Computed values

At the r²SCAN+rVV10 level, tetragonal Bi4AlBa4 [P4_2/nmc] shows an electronic density of states at the Fermi level N(E_F) of 0.60 per eV per atom.
At the r²SCAN level, MgRh4Zn2In [P4/mmm] shows an electronic density of states at the Fermi level N(E_F) of 0.39 per eV per atom.